compound	symmetry	method	La 5d orbital occupancy per atom	occupied La 5d band center relative to the Fermi level [eV]	La 4f orbital occupancy per atom	occupied La 4f band center relative to the Fermi level [eV]	Pd 4d orbital occupancy per atom	occupied Pd 4d band center relative to the Fermi level [eV]
monoclinic C1 La4 Pd1	#15	r2SCAN meta-GGA	2.1	-1.59	0.2	-1.58	9.2	-3.51